Within DFT-HSE06, K2SiSe3 (C2/m) is found to have a theoretical direct band gap of 2.91 eV.

pyrite-type zinc disulfide was studied in DFT-r2SCAN, where its E_f equals -0.51 eV/atom.

Within DFT-r2SCAN, LaScSi (I4/mmm) is found to have a largest local moment of 0.25 Bohr magnetons, a saturation magnetization of 0.15 T and a modulus of the electron spin polarization P(EF) of 60 %.

Ti3InN (Pm-3m) was studied in DFT-PBE, where its magnetization M equals 0.00 Bohr magnetons per atom.

Na2PtC2 (P-3m1) was studied in r²SCAN+rVV10, where its E_f equals -0.09 eV/atom.

Sn2WO5 (C2/m) was studied in r²SCAN+rVV10, where its magnetization M equals 0.00 Bohr magnetons per atom.

CsHoAl4C4 (P-3m1) was studied in DFT-r2SCAN, where its calculated density equals 5.14 g/cm³.

MoS2: monolayer MoS2 with 1 H added and 3 Mo removed, structure 7ebf5e was studied in PBEsol, where its energy difference ΔE with respect to the starting configuration equals -1.87 eV.

The (010) facet of LaWN3 (lanthanum tungsten nitride) (Pna2_1) was studied in r²SCAN+rVV10, where its IP equals 5.30 eV.

Rb3Cd2Br2F5 (I4/mmm) was studied in DFT-HSE06, where its theoretical direct band gap equals 4.49 eV.

NiOsIr2 (I4/mmm) was studied in DFT-r2SCAN, where its E_f equals 0.05 eV/atom.

+0.4%-strained GaAs with germanium doping of 2×10¹³ cm⁻³ was studied in effective-mass theory with HSE06 parameters and dopant level, where its binding energy (BE) equals 27.9 meV and its root-mean-square radius equals 3.48 nm.

Within DFT-r2SCAN, melilite-type Ba2ZnGe2OS6 is found to have a theoretical band gap of 2.65 eV.

Ti2Nb3Si3 (P6_3/mcm) was studied in DFT-r2SCAN, where its calculated density equals 6.10 g/cm³, its cohesion energy equals 6.05 eV/atom and its DOS at the Fermi level equals 0.969 per eV per atom.

Experimentally, SiC (hexagonal, P63mc) has a mean surface energy of 3 J/m². Within r²SCAN+rVV10, the 2H-carborundum(11-20) surface (P6_3mc) is found to have a specific surface energy of 3.08 J m-2.

Zr2InN (P6_3/mmc) was studied in DFT-HSE06, where its theoretical band gap equals 0.00 eV.

Within PBEsol, Si: silicon with 1 Cu, 1 Si and 2 H added, in charge state +1, structure 19c7e7 is found to have an energy difference ΔE with respect to the starting configuration of -1.63 eV.

Within DFT-r2SCAN, CoNi2Cu2 (I4/mmm) (remark: the magnetic order is undecided) is found to have a magnetization M of 0.00 Bohr magnetons per atom.

Ca4P6N12Te (I-43m) was studied in DFT-r2SCAN, where its calculated density equals 3.16 g/cm³ and its cohesion energy equals 4.96 eV/atom.

LiGaSi2N4 (Pm) was studied in DFT-r2SCAN, where its bulk modulus equals 187 GPa.

Within RPBE, the L21 Rh2CuSn(110) surface (remark: on (110), nearest to Rh) is found to have a RPBE dissociative adsorption energy of CH4 (adjacent fragments) of 0.52 eV.

ThRuB2 (Pnma) was studied in DFT-PBE, where its E_f equals -0.56 eV/atom.

the Ba2Ru2HgAs2(001) surface (I4/mmm) was studied in r²SCAN+rVV10, where its specific surface energy equals 0.65 J m-2.

Within DFT-r2SCAN, Ir3ZnB2 (Pmmm) is found to have a calculated density of 15.52 g/cm³, a formation energy with respect to competing phases of 58 meV atom⁻¹, a cohesion energy of 6.09 eV/atom and a DOS at the Fermi level of 0.42 per eV per atom.